Calculated properties

- Ruddlesden-Popper Sr2HfO4: rSCAN average volume per atom 15.1 Å^3/atom